Calculated properties

Calculations on orthorhombic HfIrSiTe6 (Pmn21, #31) with r2SCAN+rVV10 yield a total magnetic moment per atom of 0.00 μB per atom.